Calculated properties

At the r²SCAN+rVV10 level, antipolar orthorhombic (Pbca) HfO2 with La on 12.5% of the cation sites and compensating vacancies on 3.12% of the O sites, with the dopants clustered on neighbouring sites (stress-free, Hf28La4O62 cell) shows an effective coordination of La atoms of 6.6, a mean interatomic distance from La to its bonded neighbors of 2.399 Å, an effective coordination of Hf atoms of 6.5, a mean interatomic distance from Hf to its bonded neighbors of 2.127 Å, an effective coordination of O atoms of 3.2 and a mean interatomic distance from O to its bonded neighbors of 2.139 Å.

At the r2SCAN level, interstitial Zn at the Ga core of the vacancy-type Frank partial dislocation in GaAs in F-43m (Burgers vector b = 1/3⟨111⟩, dislocation line ∥ ⟨110⟩, stacking fault plane (111), most stable core found, defect spacing along the line 16.0 Å) (remark: not checked against measurements) shows a +2/0 charge-state transition energy in the bulk crystal, away from the dislocation, referenced to the bulk valence band edge of 0.55 eV.

According to r²SCAN+rVV10, layered-hexagonal AlN (constrained flat) with O at a 6.25% anion-site fraction and cation vacancies at a 2.08% cation-site fraction for charge balance (clamped to the wurtzite phase's (0001) plane at +2% biaxial strain, Al47N45O3 cell) has an effective coordination of Al atoms of 4.0, a mean interatomic distance from Al to its bonded neighbors of 1.870 Å, an effective coordination of N atoms of 4.0, a mean interatomic distance from N to its bonded neighbors of 1.873 Å, an effective coordination of O atoms of 2.8 and a mean interatomic distance from O to its bonded neighbors of 1.826 Å.

At the PBEsol on r²SCAN geometries level, Cu migration by the vacancy mechanism in ScAl in Pm-3m (on Al's site, paired with a vacancy of Al) (remark: not checked against measurements) shows an impurity–vacancy binding energy (positive if attractive) of -0.02 eV.